crystal; space group; system; method; remark; result
amorphous Al2O3 with 7.2 OH per nm²; -; "Cl atom (bonded to Si; accepting an H bond from O) of intact adsorbed SiH2Cl2, coverage 0.90 per nm²"; r2SCAN ΔSCF on r2SCAN+rVV10 geometries; "its lab check passed, but had no case like this; one small patch, and a learned potential made the glass; the surface is metastable, as it has a lower form; a bond of the surface opens"; Cl 2p3/2 binding energy (referenced to the vacuum level of the adsorbate-free surface, calibrated to one measured line) 204.85 eV
gas-phase dissociative ionization e⁻ + MnMe(CO)4 → Mn(CO)4 + CH3⁺ + 2 e⁻; -; -; B2GP-PLYP-D3(BJ)//ωB97X-D3(BJ); "not checked against measurements; a ground state's spin is unsure; spin-contaminated"; thermochemical onset at 0 K 12.32 eV
decomposition of adsorbed Co(CH2CCH2)(CO)3 to adsorbed Co(CO)3 and adsorbed CH2CCH2 on the Co(0001) surface; -; -; RPBE//rev-vdW-DF2; -; intrinsic activation energy of the surface step, from the adsorbed reactant 0.39 eV
amorphous Si4O5N2; -; one H2O molecule, at one cell's bottleneck, in a ring of 9 Si, 2 N and 7 O atoms, centred 2.12 Å from the nearest atom of the undisturbed glass, closest contact O to Si 2.03 Å, at the transition state; r2SCAN+rVV10; "a learned potential made the glass; for the intact gas, which may also react with the glass; a lower path may be missing; the top is approximate, as no saddle converged"; "highest harmonic vibrational wavenumber of the guest in the rigid glass 3830 cm-1; 2nd highest harmonic frequency of the guest (host atoms fixed) 3710 cm-1; harmonic vibrational frequency of the guest's 3rd highest mode with the glass atoms frozen 1530 cm-1; harmonic wavenumber ν̃ of the 4th highest guest mode in a rigid glass matrix 700 cm-1; harmonic wavenumber ν̃ of the 5th highest guest mode in a rigid glass matrix 470 cm-1; harmonic wavenumber ν̃ of the 6th highest guest mode in a rigid glass matrix 420 cm-1"
reaction CF3CHFCF3(g) → CF3CHFCF2(g) + F(g); -; parent molecule: 1,1,1,2,3,3,3-heptafluoropropane; B2GP-PLYP-D3(BJ)//ωB97X-D3(BJ); not checked against measurements; bond cleavage energy at 0 K 5.18 eV
shorted parallel-plate capacitor made of (0001)-oriented WZ AlN and (111)-oriented, titanium-terminated TiN electrodes; -; NaCl-type TiN strained onto a film of 16 cation planes, sharp-interface monodomain model, first plane at the tail of the polarization vector; r2SCAN+rVV10; not checked against measurements; "out-of-plane polar shift between the cation and anion sublattices at cation layer 13 0.59 Å; out-of-plane polar shift between the cation and anion sublattices at cation layer 14 0.59 Å; out-of-plane polar shift between the cation and anion sublattices at cation layer 15 0.59 Å; out-of-plane polar shift between the cation and anion sublattices at cation layer 16 0.63 Å"
ZrO2:(Zn,W) in the polar Pca2₁ phase, on 3.12% and 3.12% of cation sites respectively; -; at zero stress, single quasirandom Zr30ZnWO64 supercell without domain walls, tensor axes: 1 long axis, 3 along P (P = 0 in fluorite); LDA; not checked against measurements; "piezoelectric tensor component e33 -1.83 C/m2; piezoelectric tensor component e31 -1.55 C/m2; piezoelectric tensor component e32 -1.79 C/m2; piezoelectric tensor component e15 -0.21 C/m2; piezoelectric tensor component e24 0.73 C/m2"
the first transition state in the aqueous cleavage of the Si-O bond of SiF3-OSiH3 (a cluster model of SiO2) by water (helped by H2PO4⁻); -; "3 further explicit waters, etchant at 1 mol/L, associative path; at this point: Si-O forms"; B3LYP-D4/C-PCM; -; "d(Si–O) for the bond to the leaving group 1.596 Å; modulus of the imaginary frequency ωi 158 cm-1; length of the forming Si–O bond 2.239 Å; forming bond–leaving group bond angle 85 degrees"
B3-type AlN with Cr at 25% cation-site occupancy; -; stress-free, Al36Cr12N48 SQS supercell, one configuration; LDA; "not checked against measurements; an electronic state is unsure"; a lattice parameter 4.348 Å
2×1-reconstructed Ge(100) with both atoms of each dimer terminated by one H apiece; -; reaction Ge-H* + PCl3 → Ge-Cl* + PHCl2, 1.28 nm² surface unit cell; HSE06-D3(BJ)//r2SCAN+rVV10; not checked against measurements; "reaction energy from the separated reactants to the adsorbed products -0.93 eV; ΔEr for non-interacting reactants going to non-interacting products -0.53 eV; energy cost of desorbing the volatile by-product 0.40 eV"
ZnInGaO4; R3m; point defect Sn_Zn, ordered structure, +2 charge state, defect concentration 1×10²⁰ cm⁻³, electron-phonon scattering neglected; PBEsol (partly with r2SCAN force constants) + T-matrix and Boltzmann transport; "the same calculation in r2SCAN missed its lab check on dopants that give free carriers; the defect's scattering is probably a little low; the real, disordered material conducts heat much less well"; "lattice thermal conductivity perpendicular to the c axis at 300 K 22.0 W/(m·K); phonon thermal conductivity parallel to the c-axis at T = 300 K 17.0 W/(m·K)"
hydroxylated (101) face of α-cristobalite SiO2 with 4.9 OH nm⁻² present as single silanols; -; band of the Ru-C stretch of CH bonded to two C and Ru (one mode per cell) at the reacting site after the step O-H* + RuCp2 → O-Ru(C5H5)* + CpH, 1.6 nm² supercell; GGA-PBEsol; the product may have lower forms; mean length of the bonds involved in the stretch 2.075 Å
amorphous In-Ga-Zn oxide (In:Ga:Zn = 10:1:1); -; "O atom (bonded to 4 In; 3.66 Å from the defect) at interstitial H (charge -1; as a hydroxyl; nearest metals In at 2.6 Å, Ga at 2.6 Å, Ga at 2.8 Å, In at 2.8 Å and In at 3.1 Å)"; r²SCAN; "not checked against measurements; a learned potential made the glass; it may ionize in a larger cell; metals trap two of the electrons, and in HSE06 such forms are almost never as stable as charge +1; includes a lasting rearrangement of the glass; without the cell's charged background, about 0.2 eV higher per unit of positive charge; with the core hole its sign may differ"; "O 1s binding energy shift without final-state effects, relative to the O average in the defect-free film 0.64 eV; initial-state ΔBE(O 1s) vs. the same atom without the defect -0.58 eV"
gas-phase dissociation AlCl2(NHtBu) → AlCl2 + NHtBu; -; -; PBE0-D3(BJ)//ωB97X-D3(BJ); not checked against measurements; bond cleavage energy at 0 K 4.08 eV
adsorbed CH2N on Al-terminated Al3Ti(110); -; -; optB88-vdW//rev-vdW-DF2; the same calculation in rev-vdW-DF2 missed its lab check; E_f [CH4(g)/NH3(g)/H2(g) reference] 0.44 eV
WSi2(110)/Cl/WSi2(110) contact (C11b leads, 7.1 Cl atoms/nm²); -; layers listed bottom to top, close-packed directions aligned; RPBE; "the same calculation in r2SCAN missed its lab check; an idealized interface; a small or negative work is unsure"; work of separation W_sep at the weakest plane 0.00 J m⁻²
an O vacancy in a stack of monoclinic ZrO2(010) between TiN(001) electrodes with 5.5 more O per nm²; -; 9.7 Å from the electrode's outer plane at interface 2, in the monoclinic ZrO2, at a site bonded to 4 Zr, 9.2×10¹³ per cm²; r²SCAN; one site in one model; "charge state at the electrode Fermi level 1 e; ΔN_Bader of the electrode due to the defect (positive for electrons gained) 0.35; shortest distance across the vacancy, Zr-Zr 3.56 Å"
amorphous In-Zn-O with In:Zn = 1:3; -; O atom (bonded to 1 In and 3 Zn at 1.89 to 2.22 Å), non-defective cell, melt-quench realization 2; HSE06 on r2SCAN geometries; "such values missed their lab check; a learned potential made the glass"; ¹⁷O C_Q 1.79 MHz
N dangling bond (backed by two Si and one Al) near the interface of Si3N4 on the polar faces of Al0.25Ga0.75N; -; 1.2 Å into the amorphous Si3N4 from interface 1, the metal face, (0001), of Al0.25Ga0.75N against Si3N4, total charge 0, reaction: N-H + H′2 → N-H′ + HH′; r²SCAN; "one path at one site in one model; an end point may not be fully relaxed; the path dips below its end; not checked against measurements"; relative energy of the final state (zero = neutral passivated site alone + H2 gas) 1.23 eV
wurtzite Al0.67Sc0.33N with Ti on 2.08% of the cation sites and C on 2.08% of the anion sites; -; 0 GPa, Al31Sc16TiCN47 quasirandom supercell, single configuration, one polar domain; HSE; the same calculation in r2SCAN+rVV10 missed its lab check; "piezoelectric tensor component d33 24.9 pm/V; piezoelectric tensor component d31 -8.8 pm/V; piezoelectric tensor component d15 -2.0 pm/V; substrate-clamped piezoelectric response d33,f along c 13.09 pm/V"
TiB2; P6/mmm; -; r²SCAN; -; clamped-ion bulk modulus under uniform strain 262 GPa
bare Ru(0001); -; "surface Ru atom (bonded to H and 9 Ru, and to C of the adsorbate; level with the adsorbate-free surface's top heavy atom; one of 2 alike) beside intact adsorbed C2H4, coverage 0.99 per nm²"; PBEsol ΔSCF on r2SCAN+rVV10 geometries; -; "Ru 3d5/2 XPS peak position on a Fermi-referenced binding-energy scale calibrated with one measured line 279.77 eV; Ru 3d5/2 binding energy shift relative to the substrate peak -0.22 eV"
aqueous oxidation of the Si-Si bond of SiH-Si across the dimer of a nine-atom cage cut from Si(100) and capped with H (a cluster model of silicon) by peracetic acid; -; oxidation by a one-step mechanism, 1 mol dm⁻³ etchant, 3 explicit water molecules added; ωB97M-V/SMD//B3LYP-D4; this method missed its lab check; "effective activation Gibbs energy at 25 °C (maximum rise above the lowest preceding minimum, reactants included) 111.1 kJ/mol; base-10 logarithm of the per-bond Eyring rate in s⁻¹ at 25 °C and an etchant concentration of 1 mol L⁻¹ -6.7; log_10 of the second-order transition-state theory rate constant per bond in M⁻¹ s⁻¹ (25 °C, dilute limit) -6.7"
NiAs-type PtBi; P63/mmc; -; r2SCAN + Boltzmann transport; this method missed its lab check; "a-axis phonon-limited resistivity at 673 K 23.7 uOhm cm; ρc(673 K), phonon-limited 34.7 uOhm cm; average electrical resistivity over crystal directions at 673 K, phonon scattering only 26.5 uOhm cm"
reaction NiCp2(g) + 4 SiH2I2(g) → NiSi2(s) + 2 CpH(g) + 2 SiI4(g) + 3 H2(g); -; -; rev-vdW-DF2; this method missed its lab check, putting depositions too far uphill; "electronic reaction energy ΔEr -2.34 eV; Gibbs free energy of reaction at 200 °C and 1 bar partial pressure of each gas -3.03 eV; Gibbs free energy of reaction at 300 °C and 1 bar partial pressure of each gas -3.18 eV; Gibbs free energy of reaction at 400 °C and 1 bar partial pressure of each gas -3.33 eV"
TiN(100) (clean surface); -; "reaction [C2H5O]* + RuCp2 → C5H5* + [C2H5O]Ru(C5H5) (RuCp2 = bis(cyclopentadienyl)ruthenium) at a full inhibitor layer of ethanol (bound by EtOH → C2H5O* + ½ H2; 6.7 per nm²), less one molecule per cell,, 1.78 nm² slab cell, gas phase at 10 Pa"; transition-state theory on optB88-vdW//r2SCAN+rVV10; "not checked against measurements; a lower path may exist; from a constrained structure, not a true saddle; its electronic state is in doubt; the final products' energy is unknown; with estimated vibrations"; "log10 of the site-normalized net reaction rate in s⁻¹ at 150 °C, with competing channels neglected -45.2; log10 of the site-normalized net reaction rate in s⁻¹ at 250 °C, with competing channels neglected -36.5; log10 of the site-normalized net reaction rate in s⁻¹ at 350 °C, with competing channels neglected -30.6"
amorphous In-Zn-O with In:Zn = 1:5; -; O atom (bonded to 1 In and 3 Zn at 1.96 to 2.22 Å), non-defective cell, melt-quench realization 1; r²SCAN; "such values missed their lab check; a learned potential made the glass"; "¹⁷O C_Q 1.35 MHz; quadrupolar asymmetry parameter ηQ 0.81"
tetragonal BaTiO3; P4mm; Mg on Ba's site; HSE; the perfect host is probably unstable at 0 K; "distance between Mg and its nearest neighbor O in the +4 charge state 2.01 Å; distance of the Mg atom from the lattice site, charge +4 0.84 Å; distance between Mg and its nearest neighbor O in the +2 charge state 2.05 Å; distance of the Mg atom from the lattice site, charge +2 0.91 Å; distance between Mg and its nearest neighbor O in the 0 charge state 2.03 Å; distance of the Mg atom from the lattice site, charge 0 1.11 Å"
ZrO2; Pca21; Si on Zr's site, with the pure elements as reservoirs; HSE; "a hybrid suits this metal reservoir poorly; not checked against measurements"; "energy of defect formation with the Fermi level at the gap centre 4.53 eV; lowest-formation-energy charge state at midgap 0.00 e; ΔEf(q = 0) with the Fermi energy at the VBM 4.53 eV; ΔEf(q = -2) with the Fermi energy at the VBM 14.32 eV"
gaseous RhBr2⁺; -; triplet, cation of: rhodium dibromide; ωB97X-D3(BJ); a ground state's spin is unsure; "ω_1 (harmonic, 3 modes in ascending order) 102 cm-1; ω_2 (harmonic, 3 modes in ascending order) 344 cm-1; ω_3 (harmonic, 3 modes in ascending order) 345 cm-1"
the gas-phase dissociative ionization e⁻ + Rh(allyl)(CO) → Rh(CO) + allyl⁺ + 2 e⁻; -; -; B2GP-PLYP-D3(BJ)//ωB97X-D3(BJ); not checked against measurements; thermochemical onset at 0 K 11.04 eV
CH3CHCH* -> CH3CCH* + H* on PtSi(011) with Si termination, in the b < a < c setting; -; -; RPBE//rev-vdW-DF2; not checked against measurements; reaction energy with each species adsorbed separately 0.03 eV